DFT results

When the CMn3Zn (110) surface [Pm-3m] (2 Mn termination above MnZnC and, on the other side, MnZnC termination above 2 Mn) is calculated with r2SCAN, the mean E_surf is 2.08 J m⁻² and the mean tensile surface stress averaged over in-plane directions is 1.4 N/m.

We ran r²SCAN+rVV10 on the (101) surface of AgCuInGaTe4 [I-4] (ending in Te over Ga and, on the other side, ending in Cu over Te) and found that its mean E_surf is 0.47 J m⁻² and its mean tensile surface stress averaged over in-plane directions is 0.3 N/m.